amorphous oxide with a metal composition of In:Ga:Zn = 5:1:6, O atom (bonded to 1 In and 3 Zn; 3.10 Å from the defect) at an O vacancy (charge +2; the missing O was bonded to 4 Zn; nearest metals Zn at 2.5 Å, Zn at 2.6 Å, Zn at 2.6 Å, Zn at 2.9 Å and Zn at 3.0 Å); LAK on r2SCAN geometries (remark: such values missed their lab check; a learned potential made the glass); quadrupole coupling C_Q of ¹⁷O: -1.19 MHz
bare Al(111), ordered monolayer of the phosphonic acid C12H24F3O3P (R-PO(OH)2 → RPO3H* + ½ H2, R = 12,12,12-trifluorododecyl), 3.63 molecules per nm², 1 per cell; optB88-vdW on rev-vdW-DF2 geometries (remark: this kind of calculation missed its lab check; such changes were mostly too negative; noisy by about 0.05 eV; a thicker slab binds a little more weakly); change in work function on coating: -0.83 eV
the reaction IrCl3* → IrCl2* + Cl* on Ir(111) precovered with 15.5 Zn per nm², 1.03 nm² cell; optB88-vdW//rev-vdW-DF2 (remark: the same calculation in rev-vdW-DF2 missed its lab check on clean surfaces' barriers); energy of the transition state relative to the gas-phase reactant: -3.65 eV; energy of the transition state less that on the clean surface, both relative to the gas: 0.56 eV
amorphous gallium-zinc oxide (5:1 Ga:Zn), Ga atom (neighbours O at 1.81, 1.82, 1.82 and 1.93 Å; nearest metal Ga at 2.87 Å; 3.09 Å from the defect) at an O vacancy with one H 2.2 Å away (charge 0; as H on metal; the missing O was bonded to 2 Ga and 1 Zn; the metals nearest to the vacant site are Ga at 1.8 Å, Ga at 2.0 Å, Zn at 2.4 Å, Ga at 3.1 Å and Ga at 3.1 Å); LAK on r2SCAN geometries (remark: not checked against measurements; a learned potential made the glass; the isotropic part lacks core polarization; this form is never the stable one in HSE06); isotropic ⁶⁹Ga hyperfine coupling: -35.8 MHz; principal ⁶⁹Ga hyperfine value (smallest in size): -34.7 MHz; principal ⁶⁹Ga hyperfine value (middle in size): -35.6 MHz; principal ⁶⁹Ga hyperfine value (largest in size): -37.1 MHz
amorphous SiO2/amorphous InGaZnO4 heterostructure, W on Ga's site with added H (charge +3; spin moment 1 μB; 6.8 Å into the amorphous InGaZnO4 from the interface; nearest its centre are O at 1.1 Å, H at 1.5 Å and W at 1.5 Å) in a stack; PBEsol on HSE06 geometries (remark: atoms' shifts narrowly missed their lab check; one small model of the interface; includes a wider rearrangement of the stack; an unsure alignment); initial-state O 1s binding-energy shift caused by the defect (one atom 1.1 Å from the defect's centre): 1.70 eV; initial-state O 1s binding-energy shift caused by the defect (one atom 1.8 Å from the defect's centre): 1.64 eV; initial-state O 1s binding-energy shift caused by the defect (one atom 2.3 Å from the defect's centre, the lower in value of 2 sorts there): 1.02 eV; initial-state O 1s binding-energy shift caused by the defect (one atom 2.3 Å from the defect's centre, the higher in value of 2 sorts there): 1.72 eV; initial-state O 1s binding-energy shift caused by the defect (one atom 2.6 Å from the defect's centre): 0.60 eV; initial-state In 3d binding-energy shift caused by the defect (one atom 2.7 Å from the defect's centre): 0.81 eV
c-Si, C–Na defect pair (C_Si–Na_i), spin state with total moment 0 μB for defect charge +1 and 1 μB for defect charge 0; DD-r2SCAN (remark: one charge is never the lowest (negative U); the pair isn't bound at some charges); transition level above valence band (+1/0): 0.94 eV; transition level below conduction band (+1/0): 0.20 eV
amorphous In-Ga-Zn oxide (In:Ga:Zn = 2:1:1), O atom (neighbours Zn at 1.96 Å (which has 4 O), In at 2.12 Å (6 O), In at 2.22 Å (6 O), In at 2.32 Å (5 O); 2.15 Å from the defect) at an O vacancy (charge 0; the missing O was bonded to 3 In and 1 Zn; nearest metals In at 1.8 Å, Zn at 2.1 Å, In at 2.3 Å, In at 2.3 Å and Ga at 3.3 Å); r²SCAN (remark: not checked against measurements; a learned potential made the glass; with the core hole its sign may differ); initial-state O 1s binding-energy shift (relative to its element's mean in the defect-free film): -0.09 eV; initial-state O 1s binding-energy shift (relative to the same atom without the defect): 0.82 eV
sapphire (Al2O3), Mg–Zn defect pair (Mg_Al–Zn_Al), lowest-energy structure taken separately for each charge; HSE (remark: the supercell may bias an open shell's anisotropy; not checked against measurements); lowest principal value of the elastic dipole (positive if it expands the crystal) (charge +1, Fermi level at the valence band top): 13.4 eV; middle principal value of the elastic dipole (positive if it expands the crystal) (charge +1, Fermi level at the valence band top): 15.2 eV; highest principal value of the elastic dipole (positive if it expands the crystal) (charge +1, Fermi level at the valence band top): 21.0 eV
reaction AlH2(acac)* → AlH(acac)* + H* on Al/Ru-terminated RuAl(110), acac: acetylacetonate; r2SCAN+rVV10//rev-vdW-DF2 (remark: this method puts whole depositions too far uphill; the slab's lower magnetic state isn't used); reaction energy (each species adsorbed separately): 0.06 eV
tetragonal GeO2, Ni substitutional on Ge, charge -2, spin 1, about D2h symmetry, nucleus: Ge with 6 O at 1.81 to 1.96 Å, 3.39 Å from the atom with the most spin, mean of 4 alike; PBEsol on HSE06 geometries; quadrupole coupling eQVzz/h of ⁷³Ge: -11.0 MHz; net spin on the atom (in its Voronoi cell): 0.002 electrons
monoclinic ZrO2, Ba substitutional on Zr, spin state with total moment 0 μB for defect charge 0 and 1 μB for defect charge -1; HISS (remark: a lower electronic state was found; one charge is never the lowest (negative U); from an extrapolated curve; such values missed their lab check); relaxation energy (charge -1, from the geometry of charge 0): 4.32 eV; Huang Rhys factor (charge -1, from the geometry of charge 0): 110
the reaction Si3H8* → SiH3SiH2SiH2* + H* on Si-terminated tetragonal MoSi2(112) precovered with 6.5 Br per nm², 1.24 nm² cell; rev-vdW-DF2 (remark: this method missed its lab check on clean surfaces' barriers; the surface itself rearranges; the layer has a lower arrangement that the search missed; the layer rearranges into a higher form than its reference, and a lower one may exist); activation barrier from the adsorbed reactant: 1.11 eV
bare Si0.5Ge0.5(100), with buckled dimers (p(2×2)), Cl atom (bonded to Si, and to Si of the surface) of intact adsorbed Si2Cl6, coverage 0.82 per nm²; r2SCAN ΔSCF on r2SCAN+rVV10 geometries (remark: its lab check passed, but had no case like this; one random arrangement of the alloy; at best metastable, as a reacted form is lower); core-level Cl 2p3/2 binding energy (from the vacuum level of the adsorbate-free surface, calibrated to one measured line): 204.72 eV
wet-etch reaction in which liquid water breaks the Si-Si bond of silicon modeled as a Si(SiH3)F2-SiH3 cluster, no further explicit waters, etchant at 1 mol/L, direct path with no adduct; B3LYP-D4/C-PCM (remark: this method missed its lab check); Gibbs energy rise at 25 °C (between the two points that set ωB97M-V's barrier): 155.9 kJ/mol
one excess Ag atom in methyl-terminated silicate glass (SiCOH) having 2 methyl groups per 3 Si atoms, mean of per-cell minimum-energy sites; DD-PBE0 on r2SCAN geometries (remark: not checked against measurements; the glass is a bond-switching model; this method may prefer other sites); transition level above valence band (+2/+1): 1.04 eV
amorphous indium-gallium oxide (3:1 In:Ga), Ga atom (neighbours O at 1.86, 1.98, 1.98, 1.98 and 2.03 Å; nearest metal In at 2.83 Å), sample 7, generated by quenching, no defect introduced; HSE06 ΔSCF on r2SCAN geometries (remark: not checked against measurements; a learned potential made the glass); core-level Ga 2p binding-energy shift (relative to its element's mean in the defect-free film): 0.23 eV
amorphous indium-zinc oxide (2:1 In:Zn), In atom (bonded to 4 O; 3.71 Å from the defect) at an O vacancy (charge 0; the missing O was bonded to 4 In; nearest metals In at 1.7 Å, In at 2.4 Å, In at 2.5 Å, In at 2.8 Å and Zn at 3.7 Å); r²SCAN (remark: not checked against measurements; a learned potential made the glass; includes a lasting rearrangement of the glass; with the core hole its sign may differ); initial-state In 1s binding-energy shift (relative to its element's mean in the defect-free film): 0.71 eV; initial-state In 1s binding-energy shift (relative to the same atom without the defect): 0.33 eV
water attack on the Si-O bond of Si(C6H5)(OH)2-OSiH3 that cleaves it with H3PO4 assistance, in aqueous solution (cluster model of a low-k dielectric or silane monolayer), 3 additional explicit water molecules, 1 M etchant, associative mechanism; ωB97M-V/SMD//B3LYP-D4 (remark: this method missed its lab check); electronic energy of the product complex relative to the separated reactants: -33.3 kJ/mol
the sublimation 1/2 Hf2(C8H20N2Si)4(s) → HfC16H40N4Si2(g) (C8H20N2Si has SMILES CC(C)[N-][Si](C)(C)[N-]C(C)C), molecular crystal, space group P21/c, 4 formula units per primitive cell, hypothetical packing copied from the Zr analogue; r2SCAN-D4//rev-vdW-DF2 (remark: the same calculation in rev-vdW-DF2 missed its lab check on differences between like compounds); static sublimation energy (no vibrations): 164.8 kJ/mol; sublimation enthalpy at 298 K (estimated as the static energy minus 2RT): 159.8 kJ/mol
earliest transition state on the aqueous H2SO5 oxidation path of the Ge-Si bond of the SiGe cluster Ge(OH)3-SiH3, 3 further explicit waters, etchant at 1 mol/L, its parts already together, multistep oxidation; at this point: Si-O forms, Ge-Si breaks and 2 H transfers; B3LYP-D4/C-PCM; Ge-Si distance (bond to the leaving group): 2.453 Å; magnitude of the imaginary frequency: 167 cm-1
SiH2Cl* on Co–Si-terminated CoSi(100) with 1.9 preadsorbed Cp groups per nm², in-plane cell area 1.56 nm²; rev-vdW-DF2 (remark: this method missed its lab check on clean surfaces; the clean surface's cell may differ in width); change in adsorption energy from the clean surface (positive if weaker): -0.02 eV
a Ga vacancy near the interface of pseudomorphic Al0.25Ga0.75N on GaN(0001), 4.2 Å into the Al0.25Ga0.75N from interface 1, the Ga face, (0001), of GaN against Al0.25Ga0.75N, at a site bonded to 4 N; TASK (remark: one site in one model; the defect moves or rebonds away from this site; a broken-symmetry spin state; the same calculation in HSE06 missed its lab check); effective correlation energy U (charge +1): 0.33 eV
a free-standing (110) film of 4 cation layers cut from rutile (P42/mnm) SnO2, 2×1 cell, with 1 × (3 O replaced by 2 N) on each face per 43 Å² cell; LDA on r2SCAN+rVV10 geometries (remark: not checked against measurements); surface energy (mean of both faces, relative to the crystal and free NH3 and H2O at 0 K): 2.63 J/m2; energy relative to the bulk rutile (P42/mnm) phase and free NH3 and H2O at 0 K: 880.6 meV per cation; energy change from the bare film (per 3 O replaced by 2 N, taking up NH3 and giving off H2O, negative if favorable): 3.434 eV; magnitude of the difference between its faces' vacuum levels: 0.00 eV
atomic S on the Al-terminated NiAl(100) surface, 1.5 S atoms/nm², most stable site; rev-vdW-DF2; height of S above the clean surface's top atoms: 1.61 Å; distance from S to the nearest Al: 2.54 Å; Bader charge of S: -1.48 e
an N vacancy with added S near the interface of Si3N4 on the polar faces of GaN, 1.4 Å into the GaN from interface 1, the Ga face, (0001), of GaN against Si3N4; HSE (remark: one site in one model; not checked against measurements); binding energy (positive if bound) relative to a free S atom (charge +1 before and after): 4.60 eV; binding energy (positive if bound) relative to a free S atom (Fermi level at the VBM of GaN): 3.71 eV; binding energy (positive if bound) relative to a free S atom (Fermi level at mid-gap of GaN): 4.60 eV
decomposition HCOOH* → HCO* + OH* at 1.8 (Cp) nm⁻² precoverage on Ru(10-15), in-plane cell area 1.69 nm²; r2SCAN+rVV10//rev-vdW-DF2 (remark: the same calculation in rev-vdW-DF2 missed its lab check on clean surfaces' barriers); activation barrier from the adsorbed reactant: 0.44 eV; reverse activation barrier from the separately adsorbed products: 1.76 eV
perovskite BaTiO3 with 6 Ca for Ba and 6 Hf for Ti in 8 formula units, one quasi-random cell, stress-free, space group Cc; r2SCAN+rVV10 (remark: not checked against measurements); share of O in the valence band edge: 0.94; share of Hf in the valence band edge: 0.05; share of Ti in the conduction band edge: 0.69; share of Hf in the conduction band edge: 0.18; share of O in the conduction band edge: 0.08
zinc-blende GaP [F-43m], Cd on Ga's site next to N on P's site, charge -1, atom: N with 3 Ga at 1.99 Å and 1 Cd at 2.31 Å, part of the defect; r²SCAN; Bader charge of N (ground state): -1.37 e
the aqueous cleavage of the Si-Ge bond of SiH2(OH)-GeH3 (a cluster model of SiGe) by NH2O⁻, 3 further explicit waters, etchant at 1 mol/L, associative path; ωB97M-V/SMD//B3LYP-D4 (remark: this method missed its lab check; the change with temperature is unreliable; ωB97M-V's barriers for Ge and SiGe are far above those from measured etch rates); Gibbs energy barrier at 80 °C (largest rise from the reactants or any minimum reached first): 31.9 kJ/mol; log10 of the Eyring rate per bond in s⁻¹ (80 °C, 1 mol/L of etchant): 8.1
SiH3Cl* dissociation to SiH3* + Cl* over F-precovered (15.4 nm⁻²), Si-terminated C54-TiSi2(111), in-plane cell area 1.36 nm²; r2SCAN+rVV10//rev-vdW-DF2 (remark: the same calculation in rev-vdW-DF2 missed its lab check on clean surfaces' barriers; the layer has a lower arrangement that the search missed; the barrier may be too high, as the path starts above the reactants' lowest state; the surface itself rearranges; counts from the reactant's rearranged layer; the top may be too high, as its layer is in a higher form than the reactant's; may include a further rebuilding of the surface); energy of the transition state relative to the gas-phase reactant: 1.80 eV
4H-SiC with SiO2 films on its polar faces, C atom (bonded to 4 Si at 1.87 to 1.91 Å; 3.1 Å from the defect's centre; 0.7 Å into the 4H-SiC from the interface at the C face (000-1) of 4H-SiC) at Si on C's site (charge +1; spin moment 1 μB; 0.4 Å into the 4H-SiC from the interface at the C face (000-1) of 4H-SiC) in a stack; HSE (remark: one small model of the interface); intrinsic-atomic-orbital (IAO) charge of C (ground state): -1.07 e
rhombohedral BaTiO3 [R3m], Zn substitutional on Ti; HSE; distance from the Zn atom to its nearest neighbour, O (charge +2): 1.89 Å; displacement of the Zn atom from the lattice site (charge +2): 0.32 Å; distance from the Zn atom to its nearest neighbour, O (charge +1): 1.88 Å; displacement of the Zn atom from the lattice site (charge +1): 0.57 Å; distance from the Zn atom to its nearest neighbour, O (charge 0): 2.00 Å; displacement of the Zn atom from the lattice site (charge 0): 0.31 Å